Computed values

Crystal, Case, Theory, Remark, Result
thiophene adsorbed on amorphous SiO2 with 2.1 OSiMe3 and 2.1 OH per nm², 0.69 intact molecules per nm², r2SCAN+rVV10, "one small patch, and a learned potential made the glass; the surface is metastable, as it has a lower form", net Bader charge on the adsorbate 0.01 e; vacuum level shift on adsorption 0.07 eV
reaction Mo(CH2CCH2)Cp(CO)2* → MoCp(CO)2* + CH2CCH2* on Mo(111), -, harmonic transition-state theory on RPBE//rev-vdW-DF2, -, "log10 of the forward rate constant in s⁻¹ (200 °C) 6.9; log10 of the forward rate constant in s⁻¹ (300 °C) 8.1; log10 of the forward rate constant in s⁻¹ (400 °C) 8.8; log10 of the backward rate constant in s⁻¹ (300 °C, per site at unit coverages) 6.9"